formula & case & functional & remark & molecular E_ads, negative for exothermic adsorption [eV] \\
\hline
a-SiO2 with a surface OH coverage of 4.1 per nm² & HfI4 adsorbed, slab cell with a surface area of 1.45 nm² & HSE06-D3(BJ)//r²SCAN+rVV10 & not checked against measurements; one patch of a glass that a learned potential made; the reference surface relaxed to a lower form; the slab has a lower form & -1.64 \\